Simulation summary

trigonal Eu1 Mn2 Sb2 (P-3m1) | PET-OMat-S (machine-learned potential) (remark: not the ground state) | volume per atom 27.4 Å3/atom